Calculated properties

crystal & space group & method & mean Bader basin volume (Ag) [Å³] & mean Bader basin volume (Au) [Å³] & mean Bader basin volume (Zn) [Å³] \\
\hline
AgAu$_2$Zn$_5$ & I4/mmm & r²SCAN & 17.6 & 20.3 & 12.8 \\